Computed values

Task: estimate the RPBE//rev-vdW-DF2 result for the reaction MoO2(acac)2* + O* → MoO2(acac)* + CH3C(O)2CHC(CH3)O* on Mo(110) (acac: acetylacetonate) (remark: the saddle has no imaginary mode on a rigid slab).
Answer: E_act vs. separately adsorbed reactants 1.69 eV

Q: What does rev-vdW-DF2 give for the elementary step cyclo[C(CH(CH3)2)CHCHC(CH2)CHCH]* + O* -> cyclo[C(C(CH3)2)CHCHC(CH2)CHCH]* + OH* on the Ru(0001) surface (remark: this method missed its lab check)?
A: The E_act vs. separately adsorbed reactants is 1.64 eV.

Q: What does optB88-vdW//rev-vdW-DF2 give for the reaction Rh(acac)* + H* → Rh* + Hacac* on Rh(211) (Hacac: acetylacetone (enol), acac: acetylacetonate) (remark: the same calculation in rev-vdW-DF2 missed its lab check; the saddle is only one stage's, and another may be higher; DFT didn't follow the whole path)?
A: The E_act vs. separately adsorbed reactants is 1.07 eV.